First-principles data

Q: What does vdW-DF3-opt2 give for MgIn2 (space group C2/c)?
A: The DOS near E_F (about ±0.4 eV) is 0.400 states/eV per atom.